r2SCAN predicts that Cr2MnGe in P21/m has a ρ of 6.59 g/cc, an energy above the lowest-energy combination of other phases of 45 meV per atom, an energy of cohesion of 3.56 eV per atom and a DOS at the Fermi level of 0.03 per eV per atom.
r2SCAN gives ScMgAg in P-62m, no. 189 a calculated band-gap energy of 0.0 eV.
PBEsol+DMFT at 600 K with a fixed double counting predicts that Ge2VN4 in P6_3/mmc, no. 194 (double counting: fixed, bands: pbesol, kelvin: 600) has a smaller of the magnetic-ion shares of the valence and conduction band edge states in DMFT, taken as 0 when no gap exists or a wide band sets it of 0.00 %.
r²SCAN+rVV10 predicts that YPSe3 in P2_1/c, no. 14 has a net magnetic moment μ of 0.0 Bohr magnetons per atom.
r2SCAN gives AlSi3 in I-42d, no. 122 an E_form of 0.2 eV per atom.
r2SCAN predicts that Sr2MoO5 in Pnma has an atomic volume of 15 Å3/atom.
r²SCAN+rVV10 predicts that PtMoTe4 in P-1, no. 2 has a ρ of 8.57 g/cc, an energy of cohesion of 4.02 eV per atom and a DOS at the Fermi level of 0.204 per eV per atom.
r2SCAN gives NbGe5 in I4/mcm, no. 140 an atomic volume of 19 Å3/atom.
r²SCAN+U+rVV10 predicts that Mn2VO(PO4)2 in I4cm, no. 108 has a net magnetic moment μ of 0.0 Bohr magnetons per atom.
r2SCAN predicts that the Nb2Mn(112) surface in I4/mmm, no. 139 (no spin) has a work function Φ of 3.4 eV.
r²SCAN+U+rVV10 predicts that Bi2NiO5 in P-1, no. 2 (remark: the magnetic order is undecided) has a largest atomic magnetic moment of 1.66 Bohr magnetons and a magnetic energy difference ΔE = E_other − E_FM (lowest-energy other order) of -49 meV per magnetic atom.
r²SCAN+U fit to orders gives FeSbO4 in I4_1md, no. 109 (transition: Néel) a mean-field Néel temperature T_N from energy mapping of 337 K, a Curie-Weiss temperature from energy mapping of -495 K, a spin-wave bandwidth from exchange constants fitted to magnetic orderings of 37 meV and a magnon velocity v_m by energy-mapping analysis of 10.7 km/s.
r2SCAN gives Cu2TaAl in Fm-3m, no. 225 an atomic volume of 14 Å3/atom.
r²SCAN+rVV10 gives the CuFe2SnC2O4F12(021) surface in C2/c, no. 15 (remark: may be polar) a surface energy σ of 0.6 J/m^2.
r2SCAN gives Ba2GaSe3 in C2/c, no. 15 an atomic volume of 33 Å3/atom.
r²SCAN+rVV10 predicts that Cu4WSe5 in C222_1, no. 20 has a ρ of 6.53 g/cc, an energy above the lowest-energy combination of other phases of 63 meV per atom and an energy of cohesion of 4.09 eV per atom.